First-principles data

At the PBE0-D4//rev-vdW-DF2 level, the sublimation 1/4 Zn4(OCH2tBu)4(Et)4(s) → ZnC7H16O(g) (molecular crystal, sp. gr. P42/n, Z(primitive) = 2) (remark: the same calculation in rev-vdW-DF2 missed its lab check on differences between like compounds) shows a magnitude of the static lattice energy (vibrations neglected) of 153.3 kJ mol⁻¹ and an enthalpy of sublimation at 298 K of 148.7 kJ mol⁻¹.
At the LDA on r²SCAN+rVV10 geometries level, a freestanding (101)-oriented ZrO2 thin film 12 cation layers thick, cut from the ferroelectric orthorhombic Pca2_1 phase (polarized along c, with OH⁻ and H⁺ bound to the positive and negative surfaces respectively, each at a coverage of 1 per 37 Å²) (remark: not checked against measurements; rough, as the bare film leaves this phase) shows a ΔE_rxn per pair of charges added to the faces (clean-slab reference, H2O consumed, exothermic if negative) of -2.961 eV.
At the r²SCAN-D4//ωB97X-D3(BJ) level, electron ionization of gaseous Mo(CO)3(NH3) with neutral loss of Mo(CO)2(NH3) to leave CO⁺ and 2 free electrons (remark: not checked against measurements; a ground state's spin is unsure) shows a thermodynamic threshold energy at 0 K of 16.71 eV.
According to DFT-HSE06, interstitial Ru in monoclinic HfO2 [P21/c] (charge +3, spin 1/2, about Ci symmetry, nucleus: Ru with 6 O at 1.98 to 2.18 Å and 2 Hf at 2.58 Å, part of the defect and with the most spin) (remark: transition-metal guests' couplings missed their lab check; the orbital term is left out, and may be large) has a weakest principal component of the ruthenium-101 hyperfine interaction of 43.7 MHz, a principal component of the ruthenium-101 hyperfine interaction with the second-largest magnitude of 51.2 MHz, an A(¹⁰¹Ru) principal component of largest magnitude of 154 MHz and a core-polarization part of the isotropic ¹⁰¹Ru hyperfine coupling of 21.5 MHz.
At the HSE06 + transition-state theory with a kT/h prefactor level, near-interface regular oxygen atom, a-Al2O3 on a-InGaZnO4 (3.9 Å into the amorphous InGaZnO4 from interface 2, total charge +1, reaction: O-H → H on another O, sought towards the channel's middle) (remark: one path at one site in one model; may include a change elsewhere in the stack; the products have a lower arrangement; not checked against measurements) shows a log10(k_rev/s⁻¹) with zero-point energy correction at 125 °C of 4.7 and a log10(k_rev/s⁻¹) with zero-point energy correction at 400 °C of 8.3.
According to DFT-HSE06, Au at an interstitial site (Au_{i}) in 4H-silicon carbide (total magnetization (μB): 1 for q = 0, 0 for q = -1, metastable minimum for q = 0) (remark: one charge is never the lowest (negative U); such values missed their lab check) has an emission linewidth at 0 K for electron capture by the 0 charge state of 0.34 eV and an emission FWHM at 0 K for hole capture in charge state -1 of 0.37 eV.
At the DD-r²SCAN level, an Ag dopant on a Ti site (Ag_{Ti}) in rutile titanium dioxide (total magnetic moment 0 μB for q = +1 and 1 μB for q = 0) (remark: the same atoms are lower as another defect; depends on the cell's size; such values missed their lab check) shows a vertical emission energy for radiative electron capture at charge state +1 of 1.87 eV.
According to DFT-HSE06, a C–F defect pair (C_{i}–F_{i}) in silicon-I (charge 0, spin 1/2, about Cs symmetry, nucleus: C with 3 Si at 1.79 to 1.87 Å, part of the defect and with the most spin) (remark: sensitive to the k-mesh) has a ¹³C Fermi contact term a of 59.2 MHz, an axial component b of the carbon-13 hyperfine tensor (A∥ = a + 2b) of 51.2 MHz, an integrated spin magnetization in the atom's Voronoi volume of 0.586 electrons, a site-projected net spin of s character (PAW sphere) of 0.018 electrons and a p-projected spin magnetization within the atom's PAW sphere of 0.290 electrons.
According to CCSD(T)//PBE0-D3(BJ), the gas-phase reaction AlH2Ph → AlH + C6H6 (remark: not checked against measurements) has a one-step activation enthalpy at 298 K of 295.9 kJ mol⁻¹.
According to HSE06 on r²SCAN geometries, an O atom (bonded to 1 Ga and 2 Zn at 1.85 to 1.99 Å) in underdense amorphous InGaZnO4 of density 5.24 g/cm³ (quenched structure 3, no defects) (remark: such values missed their lab check; a learned potential made the glass) has a C_Q (e²qQ/h) of ¹⁷O of 5.22 MHz.
At the binary-encounter-Bethe (BEB) theory on Hartree-Fock orbitals with an ωB97M-V threshold level, gaseous Hf(NH2)2(NMe2)2 (name: diamidobis(dimethylamido)hafnium) (remark: not checked against measurements; Hartree-Fock's electronic state may differ from DFT's) shows a k_ion (Maxwellian electrons, kBT = 2 eV) of 8.9e-16 m³/s, a k_ion (Maxwellian electrons, kBT = 3 eV) of 5.9e-15 m³/s, a k_ion (Maxwellian electrons, kBT = 5 eV) of 3.5e-14 m³/s and a k_ion (Maxwellian electrons, kBT = 10 eV) of 1.7e-13 m³/s.
At the r²SCAN with semicore states level, an In atom (bonded to 6 O at 2.08 to 2.48 Å) in amorphous In-Ga-Zn oxide (In:Ga:Zn = 3:1:2) (defect-free, quenched sample 2) (remark: such values missed their lab check, which had only other elements; a learned potential made the glass) shows an indium-115 quadrupolar coupling C_Q of -195 MHz.
At the r²SCAN with spin–orbit coupling + Boltzmann transport with a constant mean free path level, NiAs-type platinum monobismuthide [P63/mmc] (r2SCAN-relaxed structure) (remark: the same calculation in r2SCAN missed its lab check) shows an ordinary low-field Hall coefficient RH for B ∥ a at 295 K (negative for electrons) of -1.03 ×10⁻¹⁰ m³/C, an ordinary Hall coefficient R0 in the low-field limit (T = 295 K, H ∥ c, negative for electrons) of -1.99 ×10⁻¹⁰ m³/C and a low-field ordinary Hall constant at 295 K, averaged over field directions (positive if hole-like) of -1.35 ×10⁻¹⁰ m³/C.
According to transition-state theory on rev-vdW-DF2//r²SCAN+rVV10, the reaction [C2H3O2]* + HfCp2Me2 → Me* + [C2H3O2]Hf(C5H5)2Me (HfCp2Me2 = bis(cyclopentadienyl)dimethylhafnium) at a full inhibitor layer of acetic acid (bound by AcOH + NH2* → C2H3O2* + NH3; 4.3 per nm²) on amorphous Si3N4 with 4.3 NH2 and 4.3 NH per nm² (1.16 nm² cell, gas at 10 Pa) (remark: not checked against measurements; from a constrained structure, not a true saddle; its edge-sharing tetrahedra may be unusually reactive; one patch of a glass that a learned potential made; other bonds change too; the slab has a lower form; the true top may be higher; with estimated vibrations) has a log10 of the net rate per site in s⁻¹ at 150 °C, for this reaction in the absence of competing ones of -24.8, a log10 of the net rate per site in s⁻¹ at 250 °C, for this reaction in the absence of competing ones of -20.6 and a log10 of the net rate per site in s⁻¹ at 350 °C, for this reaction in the absence of competing ones of -17.8.
According to DD-PBE0 on HSE06 geometries, N on Al's site in wurtzite AlN [P63mc] (charge +1, spin 1/2, about Cs symmetry) has a total spin-up minus spin-down population of the Al atoms of 0.10 electrons and a total spin-up minus spin-down population of the N atoms of 0.90 electrons.
At the r²SCAN+rVV10 level, Gd-substituted AlN in the rocksalt structure (Gd cation-site fraction 16.7%) (zero stress, one Al40Gd8N48 special quasirandom structure (SQS)) (remark: this method missed its lab check) shows an energy above the wurtzite phase of 425.1 meV per formula unit.
According to r²SCAN on r²SCAN+rVV10 geometries, a C atom (bonded to H, C and N, and to Si of the surface) of intact adsorbed pyridine on bare (001) surface of C54-TiSi2 (θ = 0.64 nm⁻²) (remark: the thin slab distorts; the surface is metastable, as it has a lower form) has a net Bader charge of the carbon atom in the ground state of -0.23 e, a final-state Bader charge of C, including the core-hole charge of -0.97 e and a ΔN_Bader of the adsorbate (core-hole state minus ground state, overestimates charge transfer) of 0.68.
According to r²SCAN with HSE06 band edges, H at an interstitial site (H_{i}) in tetragonal perovskite lead titanate (μi = μi(pure element) for every species) (remark: a lower state may be missing; not checked against measurements) has an E_form (EF at midgap) of 0.25 eV and a favoured charge state with the Fermi energy at the middle of the band gap of 1 e.
According to HISS, the Cl_O defect in a-In-Ga-O (In/Ga = 1/2) (O site originally coordinated by two Ga at 1.84 and 1.88 Å and one In at 2.17 Å) (remark: a learned potential made the glass; not checked against measurements; one site in one model; includes a lasting rearrangement of the glass) has a (+/-) CTL below the CBM of -0.19 eV.
At the transition-state theory on rev-vdW-DF2//r²SCAN+rVV10 level, the reaction O-H* + HfCl4 → O-HfCl3* + HCl at a full inhibitor layer of acetic acid (bound by AcOH + OH* → C2H3O2* + H2O; 3.4 per nm²) on OH-terminated a-WO3 (4.1 OH/nm²) as a model for tungsten native oxide (1.46 nm² surface unit cell, gas-phase pressure of 10 Pa) (remark: not checked against measurements; from a constrained structure, not a true saddle; one patch of a glass that a learned potential made; with estimated vibrations) shows an Arrhenius Ea of the reaction from the adsorbed state at 250 °C of 1.58 eV, a log k (base 10, k in s⁻¹) for the surface reaction from the adsorbed state at 250 °C of -1.6, a log10 of the backward rate constant (s⁻¹) at 250 °C of 3.5 and a log10 of the reactive sticking coefficient at 250 °C of -9.4.
According to HSE06 on r²SCAN geometries, an O atom (bonded to 2 In and 2 Zn; 3.32 Å from the defect) at interstitial H (charge -1; as H on metal; nearest metals Zn at 1.7 Å, Zn at 1.8 Å, Zn at 2.2 Å, Zn at 2.7 Å and Zn at 2.9 Å) in amorphous In-Ga-Zn oxide (In:Ga:Zn = 1:1:4) (remark: such values missed their lab check; a learned potential made the glass; usually not the lowest form at this charge) has a C_Q (e²qQ/h) of ¹⁷O of 2.00 MHz.
According to transition-state theory on ωB97M-V//r²SCAN+rVV10, the reaction [C2H3O2]* + HfCp2Cl2 → Cl* + [C2H3O2]Hf(C5H5)2Cl (HfCp2Cl2 = dichlorobis(cyclopentadienyl)hafnium) at a full inhibitor layer of acetic acid (bound by AcOH + OH* → C2H3O2* + H2O; 3.4 per nm²) on a-SiO2 with a surface OH coverage of 4.1 per nm² (1.45 nm² surface unit cell, gas-phase pressure of 10 Pa) (remark: not checked against measurements; a spectator ligand has slipped on or left its metal; from a constrained structure, not a true saddle; one patch of a glass that a learned potential made; the slab has a lower form; with estimated vibrations) has a log10 of the net rate per site in s⁻¹ at 150 °C, for this reaction in the absence of competing ones of -18.9, a log10 of the net rate per site in s⁻¹ at 250 °C, for this reaction in the absence of competing ones of -15.9 and a log10 of the net rate per site in s⁻¹ at 350 °C, for this reaction in the absence of competing ones of -13.9.
According to DFT-r2SCAN, Sn-doped SiGe (F-43m, 8.7×10²⁰ cm⁻³, 3.7% of Ge sites substituted) (atomically ordered alloy, neutral dopants on a regular lattice, r2SCAN cell of the dopant-free crystal, SOC off) (remark: not checked against measurements) has a root-mean-square matrix element for electron scattering by dopants, multiplied by the cell volume, at wavevector transfer 1.07 Å⁻¹ and 0.12 eV from the band edge of 5 eV Å³.
At the PBEsol on r²SCAN geometries level, Ag diffusion by exchange with a vacancy in MoN (molybdenum mononitride) [Pnma] (replacing molybdenum, paired with a molybdenum vacancy, with b < c < a) (remark: not checked against measurements; the perfect host can distort, which makes this less sure; a structure wasn't relaxed in its final electronic state) shows a solute–vacancy binding energy (positive = attractive) of 0.40 eV.